{"formula": "OH-terminated α-cristobalite SiO2(101) bearing 4.9 single Si–OH groups per square nanometer", "case": "surface O atom (bonded to H and Si, and to Al of the adsorbate; level with the adsorbate-free surface's top heavy atom) beside intact adsorbed AlHMe2, coverage = 0.61/nm2", "xc": "r²SCAN ΔSCF on r²SCAN+rVV10 geometries", "remark": "its lab check passed, but had no case like this", "oxygen 1s ionisation energy referred to the adsorbate-free surface's vacuum level after calibration against a single measured line [eV]": 539.91, "EB(O 1s) − EB(substrate O 1s) [eV]": 1.94, "O 1s initial-state shift vs. the substrate line [eV]": 1.59, "core-hole screening contribution to the O 1s BE shift relative to the substrate signal [eV]": 0.35}